{"formula": "Hf7TiO16", "sg": "P1", "xc": "Boltzmann equation in r²SCAN", "share of the lattice thermal conductivity that is tunnelling between modes at 300 K by the Boltzmann equation in r2SCAN [%]": 14.00, "ratio of the best direction's lattice thermal conductivity to the worst's at 300 K by the Boltzmann equation in r2SCAN": 1.39, "lattice thermal conductivity in its worst direction at 300 K by the Boltzmann equation in r2SCAN [W/(m K)]": 3.94, "mean width of the phonons, as a share of their frequency, in r2SCAN at 300 K [%]": 2.3, "mean lattice thermal conductivity in r2SCAN at 300 K [W/(m K)]": 4.64}
{"formula": "YV3O9", "sg": "P21/m", "xc": "Boltzmann equation in r²SCAN", "share of the lattice thermal conductivity that is tunnelling between modes at 300 K by the Boltzmann equation in r2SCAN [%]": 25.70, "ratio of the lattice thermal conductivity in r2SCAN at 300 K in the best direction to that in the worst": 2, "lattice thermal conductivity in r2SCAN at 300 K in the worst direction [W/(m K)]": 1.44, "mean width of the phonons, as a share of their frequency, in r2SCAN at 300 K [%]": 3.5, "mean lattice thermal conductivity at 300 K by the Boltzmann equation in r2SCAN [W/(m K)]": 2.15}